| Compound | Symmetry | System | Method | Electron effective mass [mₑ] |
|---|---|---|---|---|
| MgGaSiN3 | Cc, no. 9 | (001)-plane biaxial strain: +2% | r2SCAN meta-GGA | 0.31 |